{"compound": "C₁₀H₁₈N₂NiO₈", "space_group": "P2₁/c", "method": "r2SCAN+rVV10", "Bader volume averaged over N sites [Å^3]": 12.1, "Bader volume averaged over H sites [Å^3]": 5.1, "Bader volume averaged over Ni sites [Å^3]": 8.9, "Bader volume averaged over C sites [Å^3]": 8.5, "Bader volume averaged over O sites [Å^3]": 15.7}